First-principles data

At the PBE level, a 2D sheet of WTe<sub>2</sub> shows an ionization potential of 4.6 eV.

At the LDA level, TiSnS3Te (P3m1) (+0.5% biaxial strain in the (0001) plane) shows an energy relative to the unstrained cell of 0.414 meV/atom and a mean in-plane stress, positive in tension of 0.733 GPa.

According to PBE, InCuAl2O4 (P-6m2) has a bulk modulus of 154 GPa.

At the r2SCAN level, AgPrH2 (P-3m1) (at 1.5 GPa) shows a net magnetic moment of 0.5 μB per atom.